Calculated properties

compound	space group	system	theory	remark	result
seventh intermediate in the aqueous cleavage of the Si-N bond of Si(NH2)F2-NHSiH3 (a cluster model of silicon nitride) by water (helped by H3PO4)	-	3 further explicit waters, etchant at 1 mol/L, associative path; at this point: adduct	ωB97M-V/SMD//B3LYP-D4	-	Si-N Wiberg bond order (bond to the leaving group) 0.44; intrinsic atomic orbital charge on the central Si 1.88 e; intrinsic atomic orbital charge on the leaving N -0.92 e
wurtzite GaN	P6₃mc, no. 186	Co at an interstitial site (Coᵢ), charge +2, spin 3/2, about C3v symmetry, nucleus: Ga with 4 N at 1.84 to 2.09 Å and 1 Co at 2.33 Å, 2.33 Å from the atom with the most spin, mean of 3 alike	DD-PBE0 on HSE06 geometries	the isotropic part lacks core polarization	isotropic ⁶⁹Ga hyperfine coupling a -15.8 MHz; axial ⁶⁹Ga hyperfine coupling b (A∥ = a + 2b) 0.59 MHz